First-principles data

formula	system	method	remark	result
H-covered Si(001)-2×1, strained by +1.5% in its plane	reaction BH3(g) + H* → BH2* + H2(g) (exchange with a surface group; the two bonds swap partners) at a surface Si atom, 2.44 nm² cell	HSE06-D3(BJ)//r²SCAN+rVV10	not checked against measurements	E_ads of the unreacted molecule (negative = bound) -0.93 eV; overall reaction energy, from separated reactants to separated products -0.10 eV; reaction energy from separated reactants to adsorbed products, before desorption -0.11 eV; desorption energy of the gaseous product 0.01 eV
β-Si3N4(0001) surface with 6.0 NH2/nm² and 6.0 NH/nm²	reaction N-H* + SiH2Cl2 → N-SiHCl2* + H2 (first ligand exchange), simulation box cross-sectional area: 1.50 nm2	HSE06-D3(BJ)//r²SCAN+rVV10 with a ωB97M-V cluster correction	not checked against measurements	binding energy of the reactant to the surface (negative if bound) -0.64 eV
otherwise H-covered Ge(001)-2×1	reaction SiH3CH3(g) → SiH3* + CH3* (dissociative adsorption) at the two atoms of one dimer (bare Ge and bare Ge), 2.56 nm² cell	RPBE//r²SCAN+rVV10	not checked against measurements	E_ads of the unreacted molecule (negative = bound) 0.17 eV; reaction energy from separated reactants to product -0.78 eV
AlN(10-10) terminated by Al–NH2 and N–H groups (one per surface Al and N, respectively)	reaction N-AlMe(OiPr)* + N → N-Al(OiPr)(CH2)* + NH (hydrogen abstraction by a radical; following N-H* + AlMe2(OiPr) → N-AlMe(OiPr)* + CH4; the grafted Al is bonded to one N and one NH2 of the surface), simulation box cross-sectional area: 0.93 nm2	rev-vdW-DF2//r²SCAN+rVV10	not checked against measurements; no other adsorption site was searched	binding energy of the reactant to the surface (negative if bound) -0.24 eV